Pca2₁ ZrO<sub>2</sub> with 3.12% Sr on cation sites, compensated by vacancies on 1.56% of O sites, film constrained in plane to the (001) net of the polar phase, biaxially strained by +2%, own lowest-energy orientation, alloy modeled by one Zr<sub>31</sub>SrO<sub>63</sub> SQS
functional: r2SCAN+rVV10
effective coordination number of Sr: 6.3
mean bond length of Sr: 2.457 Å
effective coordination number of Zr: 6.5
mean bond length of Zr: 2.149 Å
effective coordination number of O: 3.3
mean bond length of O: 2.151 Å

vacancy-compensated Sr-doped Hf<sub>0.5</sub>Zr<sub>0.5</sub>O<sub>2</sub> (monoclinic, P21/c) with 3.12% Sr on cation sites and 1.56% vacancies on O sites, film constrained in plane to the (001) net of the polar phase, biaxially strained by 0%, own lowest-energy orientation, alloy modeled by one Zr<sub>16</sub>Hf<sub>15</sub>SrO<sub>63</sub> SQS
functional: r2SCAN+rVV10
effective coordination number of Sr: 5.7
mean bond length of Sr: 2.398 Å
effective coordination number of Hf: 6.6
mean bond length of Hf: 2.123 Å
effective coordination number of Zr: 6.6
mean bond length of Zr: 2.137 Å

vacancy-compensated Sr-doped HfO<sub>2</sub> (monoclinic, P21/c) with 3.12% Sr on cation sites and 1.56% vacancies on O sites, film constrained in plane to the (001) net of the polar phase, biaxially strained by -3%, own lowest-energy orientation, alloy modeled by one Hf<sub>31</sub>SrO<sub>63</sub> SQS
functional: r2SCAN+rVV10
effective coordination number of Sr: 5.4
mean bond length of Sr: 2.375 Å
effective coordination number of Hf: 6.5
mean bond length of Hf: 2.097 Å
effective coordination number of O: 3.3
mean bond length of O: 2.098 Å